near-interface Si vacancy in SiO2/Si0.5Ge0.5(001) with the Si0.5Ge0.5 strained to match Si, 7.9 angstroms inside the Si0.5Ge0.5 from interface 1, at a site with 2 Ge and 2 Si bonds; r²SCAN (remark: one site in one model; one charge is only metastable; the defect moves or rebonds away from this site; the same calculation in HSE06 missed its lab check); defect transition level (-2/-3) above EV of Si0.5Ge0.5 0.80 eV